Task: estimate the r2SCAN+rVV10 result for the reaction Hf* + 4 F* + 2 Ga(NMe2)3(g) → Hf vacancy + HfF2(NMe2)2(g) + 2 GaF(NMe2)2(g) at a top Hf atom (originally bonded to 6 F) on amorphous-phase HfOF2 (1.39 nm² supercell) (remark: this method missed its lab check on which materials etch; one site of one small amorphous model).
Answer: energy change of the overall reaction per etched atom 3.74 eV

Task: estimate the r2SCAN ΔSCF result for an O atom (of a hydroxyl; neighbours Ga at 1.92 Å (which has 4 O), In at 2.24 Å (5 O); H at 0.996 Å; 1.0 Å from the defect) at interstitial H (charge -1; as a hydroxyl; nearest metals Ga at 2.6 Å, In at 2.7 Å, Ga at 2.8 Å, Ga at 2.9 Å and Ga at 3.2 Å) in amorphous In-Ga-O with In:Ga = 1:5 (remark: a learned potential made the glass; metals trap two of the electrons, and in HSE06 such forms are almost never as stable as charge +1; includes a lasting rearrangement of the glass; without the cell's charged background, about 0.2 eV higher per unit of positive charge).
Answer: core-electron binding energy shift ΔCEBE of O 1s from the O mean in the defect-free film 0.94 eV

Task: estimate the LC-ωPBE-D3(BJ)/SMD//B3LYP-D4 result for F⁻ attack on a Ge(OH)3-OGe(OH)3 cluster representing GeO2 with Ge–O bond rupture in aqueous medium (no further explicit waters, etchant at 1 mol/L, associative path) (remark: this method missed its lab check; the vibrations don't confirm a saddle; with so few waters the barrier may be far off).
Answer: Δ‡G at 25 °C (greatest increase from the reactants or any preceding local minimum) 62.2 kJ/mol and log10 of the reaction rate per bond in 1/s from the Eyring equation at 25 °C with 1 M etchant 1.9

Q: What does G0W0 from r2SCAN + r2SCAN+rVV10 relaxation energies give for a Pd substitutional on Mo in 2H-molybdenum diselenide (remark: less sure for a partly filled d or f shell; a charge may not be stable; not converged with the cell's size; not checked against measurements)?
A: The trap level E_t − E_v (1-/2-) is 1.30 eV.

Task: estimate the LAK on r2SCAN geometries result for an O atom (bonded to 3 In and 1 Zn at 2.02 to 2.22 Å) in amorphous In-Zn-O with In:Zn = 2:1 (defect-free, melt-quenched sample 5) (remark: such values missed their lab check; a learned potential made the glass; the sign means little, as η is near 1).
Answer: ¹⁷O NMR quadrupolar coupling parameter C_Q 1.71 MHz

Task: estimate the r2SCAN on HSE06 geometries result for the complex formed by a N substitutional on O and a Ca substitutional on Hf in monoclinic hafnia (charge -2, spin 1/2, on the O site with 4 Hf at a mean 2.20 Å, about C1 symmetry, nucleus: Hf with 6 O at 2.08 to 2.24 Å and 1 N at 2.19 Å, 2.19 Å from the atom with the most spin).
Answer: net unpaired spin inside the atomic Voronoi polyhedron -0.008 electrons

Q: What does a collision-limit estimate on CCSD(T)//PBE0-D3(BJ) with Lindemann falloff give for the gas-phase reaction PtF4 → PtF3 + F (remark: not checked against measurements; the program warned about an electronic state; spin-orbit coupling is treated only roughly)?
A: The lg(k_upper / s⁻¹) at 300 °C, 100 Pa of N2 is -9.5.

Task: estimate the ωB97M-V/SMD//B3LYP-D4 result for the third intermediate in the aqueous cleavage of the Si-N bond of Si(NH2)F2-NHSiH3 (a cluster model of silicon nitride) by F⁻ with NH4⁺ (3 further explicit waters, etchant at 1 mol/L, its parts already together, associative path; at this point: adduct).
Answer: Si(central)–N(leaving) Wiberg index 0.61, intrinsic atomic orbital partial charge on the central silicon atom 1.88 e, leaving-nitrogen IAO charge -1.15 e and Wiberg bond index of the newly formed Si–O bond 0.56

Q: What does optB88-vdW//rev-vdW-DF2 give for the Al(C2H5)3 adsorbate on the CoAl(110) slab with mixed Al–Co termination and a pre-existing adlayer of 2.2 PF3 units per nm² (supercell area of 0.91 nm²) (remark: the same calculation in rev-vdW-DF2 missed its lab check on clean surfaces; an adsorbed state may be short-lived; it may split as it lands)?
A: The adsorption energy E_ads (negative = bound) is -1.31 eV and the coverage-induced change in adsorption energy from the clean surface (positive if weaker) is 0.36 eV.

Q: What does CCSD(T)//ωB97X-D3(BJ) give for the gas-phase dissociative electron attachment e⁻ + MnMe(CO)3 → MnMe(CO)2⁻ + CO (remark: not checked against measurements; some of this molecule's thresholds have a large triples correction; a ground state's spin is unsure)?
A: The thermochemical onset at 0 K is -0.09 eV.

Q: What does LAK ΔSCF on r2SCAN geometries give for an O atom (neighbours Ga at 1.83 Å (which has 4 O), Zn at 1.97 Å (5 O), In at 2.15 Å (5 O)) in amorphous InGaZnO4 (cooled at 3 K/ps) (defect-free, quenched sample 6) (remark: not checked against measurements; a learned potential made the glass)?
A: The core-electron binding energy shift ΔCEBE of O 1s from the O mean in the defect-free film is -0.21 eV.

Q: What does ωB97X-D3(BJ) give for the gas-phase protonolysis TS for MoCl2F4 + HCl → MoCl3F3 + HF (on the singlet potential energy surface)?
A: The absolute value of the imaginary frequency is 525 cm^-1 and the net Hirshfeld charge on the first reactant moiety is 0.01 e.

Task: estimate the transition-state theory on RPBE//r2SCAN+rVV10 result for the etch step CH2F2(g) → CH2 (on 1 Si) + 2 F (each on 1 Si) (CH2F2 breaking its C-F bond) on bare 4H-SiC(11-20) (1.07 nm² cell) (remark: not checked against measurements; a lower path may exist; a spin crossing wasn't calculated; its electronic state is in doubt).
Answer: log10(rate/s⁻¹) per free site, from the gas at 1 Torr and 25 °C -5.2, log10(rate/s⁻¹) per free site, from the gas at 1 Torr and 250 °C -2.0 and log10(rate/s⁻¹) per free site, from the gas at 1 Torr and 600 °C 0.0

Task: estimate the ωB97X-D3(BJ) result for the insertion AlH(CH3)2(g) + GeH2(g) → AlH(GeH2CH3)(CH3)(g).
Answer: Al···C distance for the cleaved bond in the product 3.70 Å, Mayer bond index for the cleaved Al-C bond in the product 0.00, length of the new aluminum–germanium bond in the reaction product 2.46 Å, product Mayer bond order for the newly created Al–Ge bond 0.92, length of the new germanium–carbon bond in the reaction product 1.96 Å and product Mayer bond order for the newly created Ge–C bond 1.06

Task: estimate the DFT-PBEsol result for adsorbed atomic F on the (111) surface of Co (Fm-3m) (unreconstructed, with the B step (close-packed, with a triangular microfacet), on the vicinal (332) surface with terraces 11.3 Å wide, one F per 7.3 Å of step, with F at the step, bonded to 2 Co of the step's edge).
Answer: local magnetic moment on F 0.1 μB

Q: What does CCSD(T)//ωB97X-D3(BJ) give for Si(CH3)3(N(CH3)2)(g) + CH3CH2OH(g) → Si(CH3)3(OCH2CH3)(g) + HN(CH3)2(g)?
A: The 298 K reaction enthalpy is -50.5 kJ/mol.